First-principles data

- AgCuCl$_{6}$ (R$\bar{3}$): GFN1-xTB (tight binding) density of electronic states g(E) within roughly 0.2 eV on either side of the Fermi level 0.444 states/eV per atom
- TiNiC$_{2}$ (P4/nmm): r²SCAN V/N 9.3 Å3/atom